First-principles data

formula  space group  case  theory  result
orthorhombic Sn₃Ge₃Si₄  No. 44  -  PBE  distance from Sn to its farthest first-shell neighbor 2.798 Å
monoclinic Sn₂Pt₂S₇Se  No. 8  uniaxial strain ∥ [010]: -1%  PBE  distance from Sn to its farthest first-shell neighbor 2.705 Å; mean transverse normal strain 0.248 %